DFT-PBEsol gives RbBa2PCl2 (P-6m2, #187) a bulk elastic modulus of 25 GPa.